First-principles data

When Ti$_7$Ru (space group I4/mmm, #139) is calculated with DFT-PBEsol, the V/N is 15.8 Å^3/atom. When Nb$_4$W$_5$Mo (space group P4/mmm, #123) (uniaxially strained by -2.4% along [100]) is calculated with DFT-r2SCAN, the unit-cell parameter c is 16.20 angstrom, the density ρ is 14.00 g cm⁻³, the mean nearest-neighbour (NN) spacing is 2.767 angstrom, the minimum first-shell distance around W is 2.741 angstrom, the longest W–neighbour distance in the first coordination sphere is 3.269 angstrom and the ⟨ε$_⊥$⟩ is 0.681 %. We ran DFT-r2SCAN on ScTi$_2$AlO$_6$ (space group R3, #146) and found that its V/N is 10.4 Å^3/atom. When B2 IrAl (space group Pm-3m) (-0.75% uniaxial strain along [001]) is calculated with PET-OMAD-S (machine-learned potential), the strain energy per atom is 0.588 meV atom⁻¹ and the tension-positive uniaxial stress is -1.911 GPa. We ran r2SCAN+SOC on ScHfAu4Si2 (space group Amm2) (-0.8% biaxial strain in the (001) plane) and found that its N(E) within ~0.2 eV of E$_F$ is 0.261 states/eV per atom. When Sn$_3$S$_2$Te (space group Immm, #71) is calculated with r2SCAN-L, the V/N is 27.3 Å^3/atom. We ran MS1 on CaCu4In (space group F-43m) (at 2 GPa) and found that its theoretical energy band gap is 0.00 eV. We ran MACE-MPA-0 (machine-learned potential) on Pd$_3$Ge$_4$ (space group C2/m, #12) and found that its V/N is 17.6 Å^3/atom.